DFT results

PdAu2InSb2 (P-4m2) was studied in r2SCAN-L, where its density of states within about 0.2 eV of the Fermi level equals 0.502 states/eV per atom.
HfIrAgSn (I-4m2) was studied in PET-OMAD-S (machine-learned potential) (remark: doubtful: it relaxed to a cell whose proportions differ from the given one's by over 8%), where its volume equals 18 Å³ per atom.
Within TPSS, alpha-quartz silica (P3_221) (under 1.5 GPa) is found to have a computed band gap of 6.1 eV. Measurements on SiO2 (quartz, P3121) at ambient pressure find a band gap of 9.0 eV (approximate).
Within PBEsol, Ir7Ga (Fm-3m) is found to have a formation energy of -0.1 eV per atom.